DFT results

compound, space group, system, theory, remark, result
Ba₃CaTe₂Se₂, Pm, -, HSE06 hybrid DFT, -, calculated energy gap 2.35 eV
Au8SF6, R-3, -, r2SCAN meta-GGA, -, volume per atom 16.2 A^3/atom
PbMg₇S₆Se₂, P3m1, -, optB88-vdW, -, directional harmonic mean hole mass ⟨1/mh*⟩⁻¹ 4.342 m_0
La2TaNbO8, C2, "+1.6% biaxial strain in the (100) plane, other dimensions held", r2SCAN meta-GGA, -, strain energy Es 5.153 meV atom⁻¹; mean in-plane stress σ∥ (positive = tensile) 3.932 GPa
UBiTe, P4/nmm, +2% biaxial strain in the (001) plane, DFT (PBEsol), -, volume per atom 28.9 A^3/atom
Cu₂ZnGeS₄, Ama2, -, r2SCAN meta-GGA, -, volume per atom 18.5 A^3/atom
Rb2PdH6, Fm-3m, -1% biaxial strain in the (001) plane, r2SCAN meta-GGA, doubtful, directional harmonic mean hole mass ⟨1/mh*⟩⁻¹ 3.420 m_0
V₃Hf₂Ta₃C₈, P2/m, -, DFT (PBEsol), -, calculated energy gap 0.00 eV